Computed values

Nb6SiSb [F4132]; DFT (r2SCAN); logarithmic mean energy of the phonons that couple in r2SCAN 18.8 meV; London penetration depth without defects in r2SCAN 97 nm; coherence length without defects in r2SCAN 21 nm; spread of the superconducting gap over the Fermi surface in r2SCAN 25 %; product of λ and the phonons' mean square energy in r2SCAN 340 meV²
HgZn10Tl [I4_1/amd, #141]; DFT (r2SCAN); logarithmic mean energy of the phonons that couple in r2SCAN 8.7 meV; London penetration depth without defects in r2SCAN 49 nm; coherence length without defects in r2SCAN 1059 nm; product of λ and the phonons' mean square energy in r2SCAN 73 meV²
TiMo2C2 [R-3m, #166]; DFT (r2SCAN); logarithmic mean energy of the phonons that couple in r2SCAN 26.9 meV; London penetration depth without defects in r2SCAN 44 nm; coherence length without defects in r2SCAN 29 nm; spread of the superconducting gap over the Fermi surface in r2SCAN 36 %; product of λ and the phonons' mean square energy in r2SCAN 1397 meV²; thermodynamic critical field at 0 K 195 mT
Na4Cl [R-3m]; DFT (r2SCAN); logarithmic mean energy of the phonons that couple in r2SCAN 9.5 meV; product of λ and the phonons' mean square energy in r2SCAN 38 meV²